Simulation summary

C$_4$H$_4$N$_6$Te$_5$ in P2$_1$/c; r2SCAN+D4; hole effective mass m$_h$* harmonically averaged over directions: 2.244 m_e
NiFr$_2$H$_4$ in I4/mmm, P = 1.5 GPa; HSE06 (remark: doubtful); hole effective mass m$_h$* harmonically averaged over directions: 7.320 m_e
Sn$_2$Pb$_4$S$_3$Se$_3$ in Cm; optB88-vdW; hole effective mass m$_h$* harmonically averaged over directions: 0.170 m_e
Al$_3$Ga$_5$Te$_3$Se$_5$ in P3m1, P = 2 GPa; rev-vdW-DF2 (remark: doubtful: two programs disagree under rev-vdW-DF2); hole effective mass m$_h$* harmonically averaged over directions: 0.249 m_e
Sr2CaNP in Imma, on the lattice of Sr2CaNAs; PBEsol; hole effective mass m$_h$* harmonically averaged over directions: 0.274 m_e
cadmium monosulfide in R$\bar{3}$m; r2SCAN+D3(BJ); hole effective mass m$_h$* harmonically averaged over directions: 0.581 m_e; Hill shear modulus: 9.71 GPa; VRH Young's modulus: 26.60 GPa; second-order elastic constant C$_{11}$: 95.43 GPa; second-order elastic constant C$_{12}$: 56.91 GPa [lab value: CdS (P63mc): Young's modulus 45 GPa; CdS (hexagonal, P63mc): shear modulus 15 GPa (293 K, polycrystal average from single-crystal data); CdS (phase not stated): hole mass 0.8 m_e (weighted average)]
CdMnSe2 in Cm, +1.6% biaxial strain in the (001) plane; mBJ (remark: doubtful); hole effective mass m$_h$* harmonically averaged over directions: 0.657 m_e
K$_2$SI$_3$Br$_3$ in Fmm2; HSE06 (remark: doubtful); hole effective mass m$_h$* harmonically averaged over directions: 0.827 m_e
Al$_2$ScLaO$_6$ in Imm2, (001)-plane biaxial strain: -0.8%; vdW-DF; hole effective mass m$_h$* harmonically averaged over directions: 1.108 m_e
CoSr$_2$H$_5$ in I4mm; r2SCAN; hole effective mass m$_h$* harmonically averaged over directions: 1.772 m_e; Hill shear modulus: 32.12 GPa; VRH Young's modulus: 78.43 GPa; second-order elastic constant C$_{11}$: 84.00 GPa; second-order elastic constant C$_{12}$: 34.62 GPa
CHN5O3 in Cc, -2.4% uniaxial strain along [001]; r2SCAN+rVV10 (remark: doubtful); hole effective mass m$_h$* harmonically averaged over directions: 4.094 m_e
HgMg2Zn2SeTe4 in Cm, +1% biaxial strain in the (010) plane; PBEsol (remark: doubtful: the gap is so narrow that the bands may be inverted); hole effective mass m$_h$* harmonically averaged over directions: 0.122 m_e
C6H16B2Cl4N2 in P-1, +1.5% biaxial strain in the (001) plane; rVV10 (remark: doubtful); hole effective mass m$_h$* harmonically averaged over directions: 3.611 m_e
Ti$_4$Pb$_2$O$_9$F$_2$ in C2/m, (010)-plane biaxial strain: -2%; r2SCAN; hole effective mass m$_h$* harmonically averaged over directions: 1.628 m_e; strain energy: 6.878 meV per atom; mean in-plane stress (negative in compression): -4.167 GPa
C4H11NO2Te in Pmn21; r2SCAN+rVV10; hole effective mass m$_h$* harmonically averaged over directions: 1.500 m_e
Li$_2$InNaRb$_4$Te$_4$ in I$\bar{4}$2m; TASK; hole effective mass m$_h$* harmonically averaged over directions: 0.801 m_e
HfTi7O16 in P1; GFN1-xTB (tight binding); hole effective mass m$_h$* harmonically averaged over directions: 2.699 m_e
tantalum(IV) oxide in I4$_1$/a, [110], [001] shear strain component = +3%; HSEsol; hole effective mass m$_h$* harmonically averaged over directions: 2.433 m_e; strain energy: 3.369 meV per atom; shear stress σ$_s$: 3.139 GPa
RhBaRbF$_6$ in F$\bar{4}$3m; MN15-L (remark: doubtful); hole effective mass m$_h$* harmonically averaged over directions: 6.386 m_e
AsS$_2$ in C2/m, uniaxially strained by +2% along [010], zero transverse strain; vdW-DF-C09; hole effective mass m$_h$* harmonically averaged over directions: 0.377 m_e
SiSn in I-4; r2SCAN; hole effective mass m$_h$* harmonically averaged over directions: 0.127 m_e
ordered GaTe0.25Se0.25S0.5, free-standing 2D crystal, +1.5% uniaxial strain along a shortest lattice vector; PBEsol; hole effective mass m$_h$* harmonically averaged over directions: 0.229 m_e; strain energy: 1.360 meV per atom; σ$_{2D}$ (uniaxial, tensile positive): 1.035 N/m
ilmenite-type nickel titanium trioxide, P = 4 GPa; PBEsol; hole effective mass m$_h$* harmonically averaged over directions: 1.579 m_e; maximum local spin moment: 1.475 μ_B [lab value: NiTiO3 (ilmenite, R-3) at ambient pressure: ordered moment 2.25 μB (for Ni)]
cadmium metastannate in R$\bar{3}$, P = 10 GPa; r2SCAN (remark: doubtful); hole effective mass m$_h$* harmonically averaged over directions: 2.528 m_e